{"compound": "NbSSe", "system": "two-dimensional crystal, uniaxial strain of +3% in the sheet plane, transverse to the shortest primitive vector", "method": "r2SCAN meta-GGA", "remark": "doubtful", "work function φ [eV]": 5.78}
{"compound": "MoSnSe4", "system": "two-dimensional crystal", "method": "DFT (PBEsol)", "work function φ [eV]": 5.19}
{"compound": "HfSe2 (hafnium(IV) selenide)", "system": "two-dimensional crystal, lattice parameters set to TiSe2 values", "method": "WC", "remark": "doubtful", "work function φ [eV]": 5.19}
{"compound": "NbS2 (niobium(IV) sulfide)", "system": "two-dimensional crystal, lattice parameters set to NbSe2 values", "method": "revPBE", "work function φ [eV]": 6.08}
{"compound": "LuTaS2Se2", "system": "two-dimensional crystal, biaxially strained in plane by +1%", "method": "DFT (PBEsol)", "remark": "doubtful", "work function φ [eV]": 5.74}
{"compound": "TiSnTaSe6", "system": "two-dimensional crystal, lattice parameters set to TiSnTaS6 values", "method": "DFT (PBEsol)", "work function φ [eV]": 4.95}
{"compound": "Mo2Zr2Se3Te5", "system": "two-dimensional crystal", "method": "DFT (PBEsol)", "remark": "doubtful", "work function φ [eV]": 4.67}
{"compound": "Mo4SSeTe6", "system": "two-dimensional crystal, biaxially strained in plane by -1.5%", "method": "DFT (PBEsol)", "remark": "doubtful", "work function φ [eV]": 4.70}